Formula	Space group	Case	Functional	Remark	net magnetic moment μ [μ_B/atom]
SrMnCl4	P2/m	-	GGA-PBEsol	-	0.83
Co5 Mo1 Pt6	Immm, no. 71	at 6 GPa	r²SCAN	doubtful	0.84
Te4 V5	I4/m, no. 87	shear strain of +0.75% between the [001] and [110] directions	GGA-PBEsol	-	0.05
Mn8 Ta1 Zr3	R3m, no. 160	ferromagnetic order	GGA-PBEsol	-	0.47
Co8 Mo1 Ti2 W1	P3m1, no. 156	-	optB88-vdW	-	0.46
Ba1 Cu1 Fe1 Lu1 O5	P4mm, no. 99	-	GGA-PBEsol	not the ground state	0.48
HNiOF	R3m	spins up-up-down-down	r²SCAN	-	0.00
Hf1 Ni1 O6 Sr2	P4/mmm, no. 123	P4/mmm-ordered, unlike-pair fraction 33%	GGA-PBEsol	doubtful	0.07
Fe2Co	P-3m1	-1.2% biaxial strain in the (0001) plane	GGA-PBEsol	-	2.25
Al4 Fe3	I4/mmm, no. 139	-	SOGGA	-	0.45
Np2 Se5	P4_2/nmc, no. 137	-	r²SCAN	doubtful: the k-mesh, or the interpolation on it, may be too coarse	0.89
C10H2CuF12O4	P-1, no. 2	at 3 GPa	HSE06+D3(BJ)	-	0.03
Ge1 Mn1 Ru1	P6_3/mmc, no. 194	fixed MnCoGe cell	HSE	-	1.21
HfZrCoSi2	I-4m2	-	r²SCAN	-	0.31
RuFeCoGa	F-43m	-	DFT-LDA	-	1.02
Co6 Nb1 Ti5	Cmmm, no. 65	-	r²SCAN	-	0.54
BaCo6As2	P4/mmm	+2.4% biaxial strain in the (001) plane	r²SCAN	-	1.12
Co1 Ni3 Se4	P-43m, no. 215	-	mBEEF	-	0.16
Cs1 F6 Re1	R-3m, no. 166	-	LDA+U	-	0.25
Au4 Cr1	I4/m, no. 87	magnetic moments in a 120° spiral	HSE	-	0.00
Co4 Fe2 Mn1 Pt2	P3m1, no. 156	+1% (0001) biaxial strain	r²SCAN	-	1.91
Mn8Co10NiPd	I4/mmm	-2.4% biaxial strain in the (001) plane	r²SCAN	-	1.86
Co1 Cu2 I4	Fmm2, no. 42	-	TPSS	-	0.00
Co2 Cu3 Mo1	P-6m2, no. 187	-	GGA-PBEsol	-	0.54
Rb2ReCl6	Fm-3m	-	GGA-PBEsol	-	0.33
C1 Fe2 Sn1 W1	P4/mmm, no. 123	-	DFT-LDA	-	0.52
ZnNiO2	Pmmm	-	EV93	-	0.00
Mg5 Ni3 O8	R-3m, no. 166	up-up-down spin configuration	DFT-LDA	-	0.12
Al8 Fe4 Hf1	I4/mmm, no. 139	at 2.5 GPa	DFT-LDA	-	0.31
Cl6 Na1 Rb2 Sm1	Fm-3m, no. 225	fixed Cs2NaSmCl6 cell	r²SCAN	-	0.50
Fe1 I1 O6 Rb1	P312, no. 149	at 5 GPa	M08-SO	-	0.22
Fe5 Ga4 Si1	P4/mmm, no. 123	fixed Fe5Al4Si cell	GGA-PBEsol	-	0.21